Calculated properties

DFT (r2SCAN) predicts that KAgO2 (space group C2/c) has a ΔE relative to Pmmm of 21.58 meV atom⁻¹.